Computed values

Compound; System; Theory; Remark; Bader charge on core-ionised Xe, counting the hole's positive charge [e]; Bader electron gain ΔN of the adsorbate in response to core ionization (overestimates the transferred charge)
bare (0001)-oriented slab of hexagonal La2O3; Xe atom (bonded to La of the surface) of reacted XeF2 (split into Xe (on La) and 2 × F (on La)), adsorption density 0.83 nm⁻²; r²SCAN on r²SCAN+rVV10 geometries; "other products may be lower; a little less sure, as it converged slowly"; 0.94; 0.08